Crystal; Space group; Functional; Result
cubic PdZnCs2Cl6; #225; DFT-r2SCAN; "ρ 4.20 g/cm³; energy relative to competing phases 77 meV per atom; cohesive energy 2.99 eV per atom"
trigonal BiBa2CsCl2; #164; HSEsol; "computed smallest direct gap 1.52 eV; ρ 4.72 g/cm³; energy relative to competing phases 69 meV per atom"